Computed values

We ran DFT (r2SCAN) on Sc4MgZnGa2 (space group R-3m) and found that its unscreened free-electron (Drude) plasma energy is 2.70 eV, its lowest bare plasma energy over all polarisations is 2.59 eV, its lowest bulk plasmon energy is 13.73 eV, its solar absorptivity of the opaque material is 46 %, its T_vis of a 10 nm film is 22 % and its hyperbolic bandwidth is 0.00 eV. We ran DFT (r2SCAN) on orthorhombic Sr2Ag5Ga5 (space group #47) and found that its unscreened free-electron (Drude) plasma energy is 5.60 eV, its lowest bare plasma energy over all polarisations is 4.87 eV, its lowest bulk plasmon energy is 11.27 eV, its plasmonic quality factor −ε1/ε2 at 633 nm is 0.52, its solar absorptivity of the opaque material is 30 % and its T_vis of a 10 nm film is 27 %. When rhombohedral Sc4PdAu2Zn (space group #166) is calculated with DFT (r2SCAN), the unscreened free-electron (Drude) plasma energy is 4.29 eV, the lowest bare plasma energy over all polarisations is 3.81 eV, the lowest bulk plasmon energy is 12.56 eV, the plasmonic quality factor −ε1/ε2 at 633 nm is 0.36, the solar absorptivity of the opaque material is 42 % and the T_vis of a 10 nm film is 51 %. When hexagonal HfZrSbP (space group #186) is calculated with DFT (r2SCAN), the unscreened free-electron (Drude) plasma energy is 2.55 eV, the lowest bare plasma energy over all polarisations is 2.31 eV, the lowest bulk plasmon energy is 18.43 eV, the solar absorptivity of the opaque material is 48 %, the T_vis of a 10 nm film is 29 % and the hyperbolic bandwidth is 0.00 eV. We ran DFT (r2SCAN) on tetragonal BaMgZnSi2 (space group #119) and found that its unscreened free-electron (Drude) plasma energy is 2.52 eV, its lowest bare plasma energy over all polarisations is 2.33 eV, its lowest bulk plasmon energy is 12.54 eV, its solar absorptivity of the opaque material is 53 %, its T_vis of a 10 nm film is 21 % and its hyperbolic bandwidth is 0.00 eV. We ran DFT (r2SCAN) on tetragonal V3Pd2 (space group #139) and found that its unscreened free-electron (Drude) plasma energy is 3.42 eV, its lowest bulk plasmon energy is 11.04 eV, its plasmonic quality factor −ε1/ε2 at 633 nm is 0.02, its solar absorptivity of the opaque material is 35 %, its T_vis of a 10 nm film is 13 % and its interband ε2 averaged over 800–2500 nm is 56. We ran DFT (r2SCAN) on monoclinic ScHfPd3 (space group #12) and found that its unscreened free-electron (Drude) plasma energy is 3.59 eV, its lowest bare plasma energy over all polarisations is 3.14 eV, its lowest bulk plasmon energy is 10.48 eV, its solar absorptivity of the opaque material is 49 %, its T_vis of a 10 nm film is 37 % and its hyperbolic bandwidth is 0.00 eV. We ran DFT (r2SCAN) on orthorhombic LaGa4Al (space group #63) and found that its unscreened free-electron (Drude) plasma energy is 5.54 eV, its lowest bare plasma energy over all polarisations is 5.15 eV, its lowest bulk plasmon energy is 13.45 eV, its plasmonic quality factor −ε1/ε2 at 633 nm is 0.78, its solar absorptivity of the opaque material is 25 % and its T_vis of a 10 nm film is 16 %. When tetragonal ScNbRu2 (space group #123) is calculated with DFT (r2SCAN), the unscreened free-electron (Drude) plasma energy is 4.00 eV, the lowest bare plasma energy over all polarisations is 3.48 eV, the lowest bulk plasmon energy is 11.57 eV, the solar absorptivity of the opaque material is 44 %, the T_vis of a 10 nm film is 13 % and the hyperbolic bandwidth is 0.00 eV. When LaScS2 (space group R-3m) is calculated with DFT (r2SCAN), the unscreened free-electron (Drude) plasma energy is 5.23 eV, the lowest bare plasma energy over all polarisations is 5.07 eV, the lowest bulk plasmon energy is 11.87 eV, the plasmonic quality factor −ε1/ε2 at 633 nm is 1.8, the solar absorptivity of the opaque material is 34 % and the T_vis of a 10 nm film is 77 %. We ran DFT (r2SCAN) on orthorhombic Ba3Ga2Si2 (space group #71) and found that its unscreened free-electron (Drude) plasma energy is 2.19 eV, its lowest bare plasma energy over all polarisations is 0.74 eV, its lowest bulk plasmon energy is 10.65 eV, its solar absorptivity of the opaque material is 59 %, its T_vis of a 10 nm film is 33 % and its hyperbolic bandwidth is 0.29 eV. We ran DFT (r2SCAN) on tetragonal Sr2IrZn3Ge4 (space group #115) and found that its unscreened free-electron (Drude) plasma energy is 5.14 eV, its lowest bare plasma energy over all polarisations is 3.33 eV, its lowest bulk plasmon energy is 14.17 eV, its plasmonic quality factor −ε1/ε2 at 633 nm is 0.41, its solar absorptivity of the opaque material is 37 % and its T_vis of a 10 nm film is 37 %. We ran DFT (r2SCAN) on tetragonal V3CoNi2 (space group #123) and found that its unscreened free-electron (Drude) plasma energy is 5.00 eV, its lowest bare plasma energy over all polarisations is 3.59 eV, its lowest bulk plasmon energy is 14.42 eV, its plasmonic quality factor −ε1/ε2 at 633 nm is 0.02, its solar absorptivity of the opaque material is 35 % and its T_vis of a 10 nm film is 15 %. When tetragonal La2RhIn6Sn2 (space group #123) is calculated with DFT (r2SCAN), the unscreened free-electron (Drude) plasma energy is 4.36 eV, the lowest bare plasma energy over all polarisations is 3.35 eV, the lowest bulk plasmon energy is 12.50 eV, the plasmonic quality factor −ε1/ε2 at 633 nm is 0.46, the solar absorptivity of the opaque material is 33 % and the T_vis of a 10 nm film is 21 %. When orthorhombic Zr2Fe2Al (space group #65) is calculated with DFT (r2SCAN), the unscreened free-electron (Drude) plasma energy is 3.97 eV, the lowest bare plasma energy over all polarisations is 2.73 eV, the lowest bulk plasmon energy is 15.63 eV, the solar absorptivity of the opaque material is 42 %, the T_vis of a 10 nm film is 17 % and the hyperbolic bandwidth is 0.00 eV. We ran DFT (r2SCAN) on orthorhombic Y2CuGe4 (space group #38) and found that its unscreened free-electron (Drude) plasma energy is 4.02 eV, its lowest bare plasma energy over all polarisations is 2.36 eV, its lowest bulk plasmon energy is 15.31 eV, its plasmonic quality factor −ε1/ε2 at 633 nm is 0.05, its solar absorptivity of the opaque material is 43 % and its T_vis of a 10 nm film is 22 %. When tetragonal LaZnAs2 (space group #129) is calculated with DFT (r2SCAN), the unscreened free-electron (Drude) plasma energy is 3.76 eV, the lowest bare plasma energy over all polarisations is 1.95 eV, the lowest bulk plasmon energy is 14.29 eV, the solar absorptivity of the opaque material is 52 %, the T_vis of a 10 nm film is 44 % and the hyperbolic bandwidth is 0.00 eV. We ran DFT (r2SCAN) on MgAu3 (space group Cmcm) and found that its unscreened free-electron (Drude) plasma energy is 5.39 eV, its lowest bare plasma energy over all polarisations is 4.83 eV, its plasmonic quality factor −ε1/ε2 at 633 nm is 2.3, its solar absorptivity of the opaque material is 21 %, its T_vis of a 10 nm film is 39 % and its hyperbolic bandwidth is 0.00 eV. We ran DFT (r2SCAN) on hexagonal Ba2Sr3Ga5Sn (space group #187) and found that its unscreened free-electron (Drude) plasma energy is 2.26 eV, its lowest bare plasma energy over all polarisations is 1.47 eV, its lowest bulk plasmon energy is 10.77 eV, its solar absorptivity of the opaque material is 47 %, its T_vis of a 10 nm film is 24 % and its hyperbolic bandwidth is 0.00 eV. We ran DFT (r2SCAN) on orthorhombic Pt2GaCrO8 (space group #65) and found that its unscreened free-electron (Drude) plasma energy is 1.54 eV, its lowest bare plasma energy over all polarisations is 1.20 eV, its lowest bulk plasmon energy is 8.95 eV, its solar absorptivity of the opaque material is 74 %, its T_vis of a 10 nm film is 69 % and its hyperbolic bandwidth is 0.00 eV. When orthorhombic Sc4AsS2 (space group #63) is calculated with DFT (r2SCAN), the unscreened free-electron (Drude) plasma energy is 2.25 eV, the lowest bare plasma energy over all polarisations is 2.19 eV, the lowest bulk plasmon energy is 18.30 eV, the plasmonic quality factor −ε1/ε2 at 633 nm is 0.02, the solar absorptivity of the opaque material is 50 % and the T_vis of a 10 nm film is 41 %. We ran r²SCAN+rVV10 on Sr3AuN (space group Pm-3m) and found that its unscreened free-electron (Drude) plasma energy is 3.21 eV, its lowest bulk plasmon energy is 6.73 eV, its solar absorptivity of the opaque material is 54 %, its T_vis of a 10 nm film is 70 % and its interband ε2 averaged over 800–2500 nm is 15. When Mg3Ag3Ga2 (space group P-62m) is calculated with DFT (r2SCAN), the unscreened free-electron (Drude) plasma energy is 6.11 eV, the lowest bare plasma energy over all polarisations is 5.19 eV, the lowest bulk plasmon energy is 10.22 eV, the plasmonic quality factor −ε1/ε2 at 633 nm is 0.59, the solar absorptivity of the opaque material is 25 % and the T_vis of a 10 nm film is 16 %. We ran r²SCAN+rVV10 on tetragonal TiTaSe (space group #129) and found that its unscreened free-electron (Drude) plasma energy is 3.70 eV, its lowest bare plasma energy over all polarisations is 1.09 eV, its lowest bulk plasmon energy is 20.96 eV, its solar absorptivity of the opaque material is 51 %, its T_vis of a 10 nm film is 31 % and its hyperbolic bandwidth is 0.20 eV. When Zr3Pd12In (space group P4/mmm) is calculated with DFT (r2SCAN), the unscreened free-electron (Drude) plasma energy is 2.61 eV, the lowest bare plasma energy over all polarisations is 2.09 eV, the lowest bulk plasmon energy is 9.30 eV, the solar absorptivity of the opaque material is 43 %, the T_vis of a 10 nm film is 9 % and the hyperbolic bandwidth is 0.00 eV. We ran DFT (r2SCAN) on cubic MgRuRhSi (space group #216) and found that its unscreened free-electron (Drude) plasma energy is 6.26 eV, its lowest bulk plasmon energy is 19.38 eV, its solar absorptivity of the opaque material is 44 %, its T_vis of a 10 nm film is 32 % and its interband ε2 averaged over 800–2500 nm is 9.6. We ran DFT (r2SCAN) on monoclinic MgPd2Zn3 (space group #12) and found that its unscreened free-electron (Drude) plasma energy is 5.82 eV, its lowest bare plasma energy over all polarisations is 5.08 eV, its plasmonic quality factor −ε1/ε2 at 633 nm is 1.2, its solar absorptivity of the opaque material is 25 %, its T_vis of a 10 nm film is 35 % and its hyperbolic bandwidth is 0.00 eV. We ran DFT (r2SCAN) on LaNiIrAl5 (space group Imm2) and found that its unscreened free-electron (Drude) plasma energy is 4.51 eV, its lowest bare plasma energy over all polarisations is 3.78 eV, its lowest bulk plasmon energy is 15.19 eV, its plasmonic quality factor −ε1/ε2 at 633 nm is 0.06, its solar absorptivity of the opaque material is 41 % and its T_vis of a 10 nm film is 25 %. When tetragonal LaFeCoC2 (space group #119) is calculated with DFT (r2SCAN), the unscreened free-electron (Drude) plasma energy is 3.82 eV, the lowest bare plasma energy over all polarisations is 3.70 eV, the lowest bulk plasmon energy is 12.24 eV, the solar absorptivity of the opaque material is 46 %, the T_vis of a 10 nm film is 24 % and the hyperbolic bandwidth is 0.00 eV. When YRhSb (space group P-62m) is calculated with DFT (r2SCAN), the unscreened free-electron (Drude) plasma energy is 2.35 eV, the lowest bare plasma energy over all polarisations is 1.96 eV, the lowest bulk plasmon energy is 14.90 eV, the solar absorptivity of the opaque material is 52 %, the T_vis of a 10 nm film is 29 % and the hyperbolic bandwidth is 0.00 eV. When monoclinic Ag3Au4Zn2 (space group #12) is calculated with DFT (r2SCAN), the unscreened free-electron (Drude) plasma energy is 7.75 eV, the lowest bare plasma energy over all polarisations is 7.09 eV, the plasmonic quality factor −ε1/ε2 at 633 nm is 3.7, the solar absorptivity of the opaque material is 16 %, the T_vis of a 10 nm film is 47 % and the hyperbolic bandwidth is 0.00 eV. We ran DFT (r2SCAN) on tetragonal La2Ag4GaAl3 (space group #115) and found that its unscreened free-electron (Drude) plasma energy is 4.74 eV, its lowest bare plasma energy over all polarisations is 3.79 eV, its lowest bulk plasmon energy is 11.66 eV, its plasmonic quality factor −ε1/ε2 at 633 nm is 0.47, its solar absorptivity of the opaque material is 37 % and its T_vis of a 10 nm film is 33 %.